Simulation summary

In-Ga-Zn oxide (amorphous, 3:2:1 metal atomic ratio), Ga atom (bonded to 4 O; 2.33 Å from the defect) at interstitial H (charge -1; as a hydroxyl; nearest metals Ga at 2.3 Å, Ga at 2.6 Å, Zn at 2.6 Å, Ga at 2.7 Å and In at 2.9 Å) / DFT-r2SCAN (remark: not checked against measurements; a learned potential made the glass; it may ionize in a larger cell; metals trap two of the electrons, and in HSE06 such forms are almost never as stable as charge +1; without the cell's charged background, about 0.2 eV higher per unit of positive charge; with the core hole its sign may differ) / initial-state Ga 1s core-level shift (CLS) from the mean Ga binding energy in the defect-free film 0.33 eV / Ga 1s binding energy shift without final-state effects, relative to the same atom in the absence of the defect 0.42 eV
amorphous indium gallium oxide with an atomic In:Ga ratio of 1:2, O atom (bonded to 2 In and 1 Ga; 2.81 Å from the defect) at an O vacancy holding one H (charge +1; as H on metal; the missing O was bonded to 1 In and 3 Ga; nearest metals Ga at 1.9 Å, Ga at 1.9 Å, Ga at 2.4 Å, In at 2.7 Å and Ga at 3.2 Å) / DFT-r2SCAN (remark: such values missed their lab check; a learned potential made the glass) / nuclear quadrupole coupling constant C_Q of ¹⁷O 5.09 MHz / asymmetry parameter of the nuclear quadrupole interaction 0.11